interstitial H at the coincidence interface of tetragonal MoSi2(110) with two sheets of graphene (one solute atom per 0.71 nm², matched at 4:13 surface cells, rotated by 13.9°, graphene strained by 2.1% and 1.8%) was studied in rev-vdW-DF2 (remark: the same calculation in r2SCAN missed its lab check; an idealized interface, with no sites tried inside the graphene), where its Rice-Wang embrittlement energy per solute atom, signed negative for embrittlers and positive for cohesion enhancers, solute ending up on the MoSi$_2$ fracture surface equals -0.23 eV.
Within PBEsol, Mn substituting for Al at the Σ3 (111)[1-10] symmetric tilt grain boundary in CsCl-type IrAl (one solute atom per 0.62 nm²) (remark: not checked against measurements; the fracture surfaces are metastable) is found to have a Rice-Wang change in work of separation per solute atom, solute left in its as-cleaved position (negative if embrittling) of 0.46 eV.